Calculated properties

According to DFT-r2SCAN, the hafnium chromium arsenide HfCrAs (P-62m, hexagonal) has a magnetization of 0.60 T and a P(EF) of 63 %. At the DFT-r2SCAN level, the V-W-Cr compound VW2Cr (Fm-3m, cubic) shows a spectral reflectance R(λ) at 450 nm of 59 %, a spectral reflectance R(λ) at 550 nm of 57 %, a spectral reflectance R(λ) at 633 nm of 56 % and a spectral reflectance R(λ) at 650 nm of 56 %. According to DFT-r2SCAN, the zirconium rhodium antimonide Zr10RhSb5 (I422, tetragonal) has a ρλ along the worst axis of 55.2 ×10⁻¹⁶ Ω m². According to DFT-r2SCAN, the Zr-Zn-In compound Zr6Zn2In (Immm, orthorhombic) has a ΔEf of -0.18 eV atom⁻¹. At the DFT-r2SCAN level, Ge2 N2 O1 (Cmc2_1, orthorhombic) shows a theoretical Eg (direct) of 3.08 eV. According to DFT-r2SCAN, the strontium iridium indium carbide Sr2IrInC (P4/mmm, tetragonal) has an avg. Bader vol. (Sr) of 19.1 Å³, an avg. Bader vol. (Ir) of 30.5 Å³, an avg. Bader vol. (In) of 37.1 Å³ and an avg. Bader vol. (C) of 14.0 Å³. According to DFT-r2SCAN, the palladium germanide Pd4Ge (Cmmm, orthorhombic) has an electric field gradient Vzz at Ge of 1.48 ×10²¹ V/m², an electric field gradient asymmetry η at the germanium nucleus of 0.23, a magnitude of the Ge quadrupole coupling constant of 7.01 MHz and a highest Ge NQR frequency of 1.16 MHz. According to DFT-r2SCAN, Eu1 Ge1 Li2 Se4 (I-42m, tetragonal) has a magnetization M of 0.00 μB per atom. At the DFT-r2SCAN level, the thorium gold silicide ThAuSi (P-6m2, hexagonal) shows a plasma frequency ωp of 3.49 eV, a root mean square (RMS) electron velocity on the Fermi surface of 3.69 ×10⁵ m/s, a ρλ of 16.1 ×10⁻¹⁶ Ω m², a lowest plasma frequency ωp of 3.35 eV, a largest principal value of ωp of 3.76 eV and a resistivity × MFP along the best axis of 12.9 ×10⁻¹⁶ Ω m². According to DFT-r2SCAN, Ba2RhPt3Sn4 (P-4m2) has a small-sphere absorption in water over the 400–700 nm range of 28 μm²/μm³ and a small-sphere absorption in water over the 700–1350 nm range of 5.6 μm²/μm³. According to DFT-r2SCAN, the Ta-Rh-Pd compound TaRhPd2 (P4/mmm, tetragonal) has a real part of the dielectric function at 633 nm of 19 and an imaginary part of the dielectric constant at a wavelength of 633 nm of 45. At the r2SCAN+rVV10 level, the strontium yttrium neptunium sulfide Sr2YNpS6 (P2_1/c, monoclinic) shows an absolute value of the spin moment μS at the Np site (SOC included) of 2.13 μ_B. At the r2SCAN+U level, Bi2NiHfO6 (P21/c) shows a ΔEf of -2.04 eV atom⁻¹. According to DFT-r2SCAN, the Ni-Rh-Pd compound NiRh2Pd (P4/mmm, tetragonal) has a magnetization M of 0.83 μB per atom. According to DFT-r2SCAN, the V-W-Al compound V5W2Al (I4/mmm, tetragonal) has an unscreened free-carrier plasma energy ħω_p of 4.60 eV, a minimum unscreened ħω_p over polarizations of 4.52 eV, a lowest plasmon energy of 21.90 eV, a plasmonic quality factor −ε1/ε2 at 633 nm of 0.11, a solar absorptance at zero transmittance of 38 % and a visible transmittance T_vis at a film thickness of 10 nm of 21 %. According to r2SCAN+rVV10, Cl1 N1 Rb1 (P2_1/c, monoclinic) has an E above hull of 57 meV per atom, an E_coh of 3.79 eV atom⁻¹ and a density ρ of 2.17 g/cc. According to r2SCAN+rVV10, Sn4TeSe3 (Pm) has an elastic modulus c11 of 79.8 GPa, an elastic modulus c12 of 21.9 GPa, an elastic modulus c13 of 28.5 GPa, an elastic modulus c22 of 81.2 GPa, an elastic modulus c23 of 30.8 GPa and an elastic modulus c33 of 42.3 GPa. At the DFT-r2SCAN level, the Pa-Co-Ni compound PaCo2Ni (P4/mmm, tetragonal) shows an avg. Bader vol. (Pa) of 17.6 Å³, an avg. Bader vol. (Co) of 12.2 Å³ and an avg. Bader vol. (Ni) of 12.4 Å³. At the r2SCAN+rVV10 level, the strontium cadmium bromide SrCd3Br8 (R-3m, rhombohedral) shows an electron mass m* in the basal (ab) plane of 0.32 mₑ and an electron effective mass along c of 0.35 mₑ. According to r2SCAN+rVV10, Ba3 Cs2 Cu2 S10 Sb2 (C2/m, monoclinic) has a rigidity modulus of 17.9 GPa, a Young's modulus of elasticity of 45.9 GPa, a Poisson coefficient of 0.28, a density ρ of 4.55 g/cc, a bulk modulus of 35.2 GPa and a universal elastic anisotropy (AU) of 0.19. At the r2SCAN+U level, the protactinium neptunium oxide Pa2NpO6 (P-3m1, trigonal) shows a magnetization M of 0.56 μB per atom. At the r2SCAN+U level, Ba2NiF6 (Cmce) shows an electron DOS effective mass of 3.8 mₑ, an effective density of states in the conduction band at 300 K of 1.9e+20 per cm³, a spacing of the two lowest conduction bands in the spin channel of the CBM of 0.11 eV, an absolute energy difference between the majority- and minority-spin conduction band edges of 2.01 eV, a mh* of 28 mₑ and a hole DOS mass mdh of 14 mₑ. According to r2SCAN+rVV10, the rubidium thallium gold iodide RbTlAu2I4 (I222, orthorhombic) has an energy separation between the two highest valence bands of 0.15 eV. According to DFT-r2SCAN, the La-Au-Ga compound La2Au2Ga3 (C2/m, monoclinic) has an average volume per atom of 22.2 Å³ per atom. At the DFT-r2SCAN level, Heusler LiAg2In shows a theoretical energy gap of 0.00 eV. At the DFT-r2SCAN level, the zirconium manganese germanide Zr2MnGe2 (C2/m, monoclinic) shows an elastic modulus c11 of 204 GPa, an elastic modulus c12 of 83.1 GPa, an elastic modulus c13 of 60.7 GPa, an elastic modulus c22 of 208 GPa, an elastic modulus c23 of 87.9 GPa and an elastic modulus c33 of 247 GPa. According to DFT-r2SCAN, AgAu8Ga6 (R-3) has a spectral reflectance R(λ) at 450 nm of 71 %, a spectral reflectance R(λ) at 550 nm of 74 %, a spectral reflectance R(λ) at 633 nm of 80 % and a spectral reflectance R(λ) at 650 nm of 80 %. At the DFT-r2SCAN level, the Hf-Fe-Ir compound Hf4Fe3Ir (Pmmm, orthorhombic) shows a Fermi-level density of states g(EF) in the presence of SOC of 0.43 per eV per atom and a cohesive energy including spin-orbit coupling of 5.93 eV atom⁻¹. At the r2SCAN+rVV10 level, Ca5As2 (P-1) shows an arsenic 4s occupation number per atom of 1.8, an occupied As 4s band center relative to the Fermi level of -10.83 eV, an arsenic 4p occupation number per atom of 5.0 and an occupied As 4p band center relative to the Fermi level of -2.81 eV. According to DFT-r2SCAN, stannite-type Cu2CoSnS4 has an avg. Bader vol. (Cu) of 13.6 Å³, an avg. Bader vol. (Co) of 13.0 Å³, an avg. Bader vol. (Sn) of 18.7 Å³ and an avg. Bader vol. (S) of 24.0 Å³. According to DFT-r2SCAN, the calcium ruthenium boride CaRuB4 (Cmmm, orthorhombic) has an electric field gradient Vzz at Ca of 0.92 ×10²¹ V/m², an electric field gradient asymmetry η at the calcium nucleus of 0.52, a magnitude of the Ca quadrupole coupling constant of 0.907 MHz, a highest Ca NQR frequency of 0.189 MHz, an electric field gradient Vzz at Ru of 3.09 ×10²¹ V/m² and an electric field gradient asymmetry η at the ruthenium nucleus of 0.62. At the DFT-r2SCAN level, the yttrium scandium tin carbide Y3ScSn2C (Immm, orthorhombic) shows an elastic modulus c11 of 163 GPa, an elastic modulus c12 of 33.1 GPa, an elastic modulus c13 of 36.4 GPa, an elastic modulus c22 of 175 GPa, an elastic modulus c23 of 25.3 GPa and an elastic modulus c33 of 157 GPa.